Crystal & Symmetry & Case & Functional & V/N [Å³ per atom] \\
\hline
PdRh3 & I4/mmm & - & DFT-r2SCAN & 14.0 \\
SnRhSr & P4/nmm & uniaxial strain ∥ [110]: +2% & DFT-PBEsol & 25.2 \\
TeSeO6 & Pnn2 & - & DFT-PBEsol & 11.8 \\
ZrSiC2 & P3m1 & - & DFT-PBEsol & 13.2 \\